{"formula": "ligand-exchange intermediate for MoI4(g) + BH3(g) → MoHI3(g) + BH2I(g)", "case": "spin multiplicity 3, containing both old and new bonds", "xc": "ωB97X-D3(BJ) (ωB97X-V for some structures)", "entropy with respect to the infinitely separated reactants (298 K, 1 bar) [J/(mol K)]": -137.7}
{"formula": "the reactant complex of the gas-phase reaction Al(CH3CH(CH3)O)(CH3)2 + HOSiH2OSiH2OH → Al(OSiH2OSiH2OH)(CH3CH(CH3)O)(CH3) + CH4", "case": "singlet; path: direct proton transfer from the second OH; second reactant: a molecular model of a pair of neighbouring silanols; surface modeled: silica", "xc": "ωB97X-D3(BJ)", "entropy with respect to the infinitely separated reactants (298 K, 1 bar) [J/(mol K)]": -220.2, "oxygen–silicon interatomic distance for the additional bond joining the reactants [Å]": 1.92, "MBO(O–Si) for the additional bond between reactants 1 and 2": 0.53, "Hirshfeld charge of the first reactant fragment [e]": 0.02}
{"formula": "reactant complex of the gas-phase abstraction Rh(acac)3 + OH → Rh(CH3C(O)CHC(CH2)O)(acac)2 + H2O", "case": "doublet; acac: acetylacetonate", "xc": "ωB97X-D3(BJ)", "entropy with respect to the infinitely separated reactants (298 K, 1 bar) [J/(mol K)]": -122.0, "carbon–oxygen interatomic distance for the additional bond joining the reactants [Å]": 2.34, "MBO(C–O) for the additional bond between reactants 1 and 2": 0.22, "Hirshfeld charge of the first reactant fragment [e]": 0.17, "spin density summed over the first reactant's atoms": 0.22}
{"formula": "ligand-exchange intermediate for MoOF4(g) + AlI3(g) → MoOF3I(g) + AlFI2(g)", "case": "S = 0, old bonds retained and new bonds formed, not on the reaction path", "xc": "ωB97X-D3(BJ)", "entropy with respect to the infinitely separated reactants (298 K, 1 bar) [J/(mol K)]": -167.8, "Hirshfeld charge of the first reactant fragment [e]": 0.10}